{"formula": "beta-acetonitrile (methyl cyanide)", "case": "under 2 GPa pressure", "xc": "GW (G0W0@HSE06)", "calculated minimum direct band gap [eV]": 10.81}
{"formula": "trigonal W2NbS4Te2", "sg": "No. 156", "xc": "rev-vdW-DF2", "calculated E_gap [eV]": 0.00}
{"formula": "orthorhombic Fe2Au5Si", "sg": "No. 55", "xc": "r2SCAN", "remark": "not the ground state", "DOS within ~0.4 eV of EF [states/eV per atom]": 0.485, "spin polarisation of the electronic states near the Fermi level [%]": -43.66, "G_VRH [GPa]": 23.75, "E_Hill [GPa]": 67.35, "maximum local spin moment [μB]": 3.232, "Voigt-Reuss-Hill Poisson ratio ν_VRH": 0.418}
{"formula": "W3MoS7Se", "case": "sheet", "xc": "WC", "remark": "doubtful", "valence band maximum below the vacuum level [eV]": 5.62}
{"formula": "InNbO4", "sg": "P2/c", "case": "+1.5% uniaxial strain along [010]", "xc": "r2SCAN", "strong-absorption onset (α = 10 μm⁻¹) [eV]": 4.201, "R(589 nm) [%]": 15.63, "index of refraction at 589 nm": 2.307, "optical extinction coefficient at a wavelength of 589 nm": 0.000, "index of refraction at 193 nm": 1.921, "optical extinction coefficient at a wavelength of 193 nm": 1.323}
{"formula": "trigonal Sr6Pt2Au", "sg": "No. 162", "case": "-1.2% (0001) biaxial strain", "xc": "r2SCAN", "out-of-plane strain normal to (0001) [%]": 1.075}
{"formula": "HfTa2VC3", "sg": "R3m", "case": "+2% biaxial strain in the (0001) plane", "xc": "BEEF-vdW", "calculated E_gap [eV]": 0.00}
{"formula": "hexagonal Ti5W", "sg": "No. 191", "xc": "EAM (force field)", "bulk modulus K [GPa]": 133}
{"formula": "tetragonal Ti2WGe2", "sg": "No. 127", "xc": "rev-vdW-DF2", "remark": "without LO-TO splitting", "maximum zone-center phonon frequency (no LO-TO splitting) [cm^-1]": 334}
{"formula": "trigonal Zr6O2N", "sg": "No. 162", "xc": "SevenNet-0 (machine-learned potential)", "C44 [GPa]": 44.66, "Voigt-Reuss-Hill Poisson ratio ν_VRH": 0.363, "longitudinal wave speed cL in a polycrystal [km s⁻¹]": 6.160, "polycrystalline shear wave velocity [km s⁻¹]": 2.860, "elastic Debye temperature θD [K]": 382.5}
{"formula": "Hf5Al2N3", "sg": "R-3m", "case": "+1% uniaxial strain along [11-20], other dimensions held", "xc": "HSE06", "DOS within ~0.2 eV of EF [states/eV per atom]": 0.267}
{"formula": "tetragonal Cs2SeCl2Br4", "sg": "No. 139", "xc": "r2SCAN", "volume per atom [Å^3/atom]": 34.3}
{"formula": "3C-elemental silver", "case": "under biaxial strain of +1.5% in the (111) plane, other dimensions fixed", "xc": "HSE06", "DOS within ~0.2 eV of EF [states/eV per atom]": 0.243, "average Fermi velocity [10⁵ m/s]": 15.95, "E(ε) − E(0) [meV/atom]": 3.859, "average in-plane normal stress (+ tensile, − compressive) [GPa]": 2.353}
{"formula": "rhombohedral GdKSe2", "sg": "No. 166", "xc": "PBEsol", "magnetic moment per atom [μB/atom]": 1.75}
{"formula": "monoclinic ZrSn2S4Se2", "sg": "No. 8", "xc": "HSE06+D3", "volume per atom [Å^3/atom]": 24.8}
{"formula": "hexagonal RbAlSbH", "sg": "No. 186", "xc": "PET-OMAD-S (machine-learned potential)", "enthalpy of formation [eV per atom]": -0.34}
{"formula": "AlB2-type MnB2", "sg": "P6/mmm", "observed": "saturation moment per atom = 0.0633 μB (AlB2 type)", "xc": "SCAN", "magnetic moment per atom [μB/atom]": 0.00}
{"formula": "Sr3V2O8", "sg": "C2", "case": "-0.8% biaxial strain in the (001) plane", "observed": "unstrained Sr3V2O8 (rhombohedral, R-3m): optical gap = 3.85 eV (fundamental absorption boundary, optical absorption)", "xc": "r2SCAN", "calculated E_gap [eV]": 4.05}
{"formula": "orthorhombic Y4CuAuZn2", "sg": "No. 25", "xc": "SOGGA", "DOS within ~0.2 eV of EF [states/eV per atom]": 0.749}
{"formula": "monoclinic SrCaIrGaO6", "sg": "No. 8", "case": "+2% strain along the [001] axis, no transverse cell relaxation", "xc": "r2SCAN", "mean distance to the closest neighbouring atom [Å]": 2.069, "minimum first-shell distance around Sr [Å]": 2.459, "maximum first-shell bond length around strontium [Å]": 2.589}
{"formula": "CaIn2Bi", "sg": "P4/mmm", "xc": "AM05", "DOS within ~0.2 eV of EF [states/eV per atom]": 0.444}
{"formula": "cubic V6WSi", "sg": "No. 200", "xc": "HSE06", "bulk modulus K [GPa]": 220}
{"formula": "trigonal AlGaWO6", "sg": "No. 163", "xc": "rMGGAC", "calculated minimum direct band gap [eV]": 3.254}
{"formula": "trigonal ScCsSe2O8", "sg": "No. 164", "xc": "mTASK", "remark": "doubtful", "CBM effective mass [m₀]": 1.15}